Computed values

compound, symmetry, method, volume [A^3/atom]
Cu8Ga, I4/mmm, GGA-PBEsol, 12
tetragonal Zr3TiPt4Pd8, No. 139, PET-OMat-S (machine-learned potential), 16
Lu2InSi2, Immm, GGA-PBEsol, 20
tetragonal Au2Ag2Ga, No. 127, GGA-PBEsol, 18